{"formula": "YSAt", "sg": "P21/m", "xc": "r2SCAN meta-GGA", "mean Y-site bond distance (CN = 3) [angstrom]": 2.644}